Calculations on HfCoSi3 in Cmmm (temperature: 300) with Boltzmann equation in r2SCAN yield a mean width of the phonons, as a share of their frequency, at 300 K by the Boltzmann equation in r2SCAN of 0.80 % and a share of the lattice thermal conductivity that is tunnelling between modes at 300 K by the Boltzmann equation in r2SCAN of 1.00 %.
Calculations on Sc12Co6Al in Im-3, No. 204 (temperature: 300) with Boltzmann equation in r2SCAN yield a mean width of the phonons, as a share of their frequency, at 300 K by the Boltzmann equation in r2SCAN of 2.21 % and a share of the lattice thermal conductivity that is tunnelling between modes at 300 K by the Boltzmann equation in r2SCAN of 13.89 %.
Calculations on V5Si3N in P63/mcm, No. 193 (temperature: 300) with Boltzmann equation in r2SCAN yield a mean width of the phonons, as a share of their frequency, at 300 K by the Boltzmann equation in r2SCAN of 0.75 % and a share of the lattice thermal conductivity that is tunnelling between modes at 300 K by the Boltzmann equation in r2SCAN of 2.16 %.